DFT results

crystal & symmetry & case & theory & remark & result & measured \\
\hline
N$_{5}$Nb$_{4}$Zr & R$\bar{3}$m, no. 166 & - & MACE-MPA-0 (machine-learned potential) & without LO-TO splitting & highest optical phonon frequency at Γ 479 cm⁻¹ & - \\
ordered Hf$_{0.5}$Zr$_{0.5}$O$_{2}$ & Cmmm, no. 65 & uniaxial [001] strain of +3% & LAK & - & strain energy per atom 12.65 meV per atom; uniaxial stress (+ tensile, − compressive) 10.66 GPa & - \\
ordered Sc$_{0.5}$In$_{0.5}$N & P$\bar{3}$m1, no. 164 & - & PBE & doubtful & orientationally averaged electronic relative permittivity ε$_{r}$,∞ 10.28; polarization-averaged long-wavelength refractive index 3.206 & - \\
ordered Sn$_{0.5}$Si$_{0.5}$O$_{2}$ & P6$_{3}$mc, no. 186 & - & PBEsol & doubtful & hole effective mass (harmonic mean over directions) 2.758 m_e & - \\
Mg$_{3}$Se$_{2}$Te$_{6}$Zn$_{5}$ & R3m, no. 160 & - & LDA & - & crystal density 5.032 g/cc; average distance from each atom to its closest neighbor 2.567 Å; length of lattice vector a 4.244 Å; cell parameter along the c axis 83.98 Å; average distance from the Zn site to its 4 nearest neighbors 2.571 Å & - \\
In4Te2SeS & P3m1 & - & LDA & - & formation energy -0.4 eV atom⁻¹ & - \\
GeMnP$_{2}$S$_{6}$ & - & 2D form & PBEsol & - & VBM depth below vacuum 5.4 eV & - \\
Al$_{3}$As$_{3}$Bi$_{2}$In$_{3}$Sb & Cm, no. 8 & - & MACE-MPA-0 (machine-learned potential) & - & softest optical mode frequency at q = 0 (negative if unstable) 35.82 cm⁻¹ & - \\
ordered Zn$_{0.5}$Cd$_{0.5}$Te & P3m1, no. 156 & -2.25% [11$\bar{2}$0] uniaxial strain, lateral dimensions fixed & PBE & - & theoretical E$_{g}$ (direct) 0.603 eV & - \\
BaH$_{6}$Li$_{2}$Sr & P4/mmm, no. 123 & - & PBE+D3 & - & theoretical E$_{g}$ (direct) 1.967 eV & - \\
CaAl2ZrO6 & R32 & at 3 GPa & PBEsol & - & theoretical E$_{g}$ (direct) 3.753 eV & - \\
3C-CSi & F$\bar{4}$3m, no. 216 & - & MEAM (force field) & - & polycrystalline transverse sound velocity 6.388 km s⁻¹; θ$_{D}$ from elastic constants 969.9 K & Debye temperature = 1200 K (3C); CSi (phase not stated): transverse speed of sound = 7600 m/s (ceramic, 1.8% porosity) \\